Computed values

[DFT (r2SCAN)] orthorhombic La₃Ni₃Ga (Cmcm, #63): nearest-neighbour bond length d(Ni–Ga) = 2.48 angstrom, smallest nickel–nickel separation d_min = 2.60 angstrom, nearest-neighbour bond length d(La–Ni) = 2.88 angstrom
[DFT (r2SCAN)] orthorhombic Ca₂RhPtZn (Imm2, #44): imaginary dielectric function ε2 (interband only) at 3 eV = 10, imaginary dielectric function ε2 (interband only) at 5 eV = 4.7
[DFT (r2SCAN)] CrPt3Cu2 (Cmmm): ΔHf = -0.29 eV atom⁻¹
[DFT (r2SCAN)] Sr2MgRh4Bi3 (P-4m2): hyperbolic bandwidth = 0.00 eV, mean imaginary dielectric constant ε₂ due to interband transitions at wavelengths of 800 to 2500 nm = 30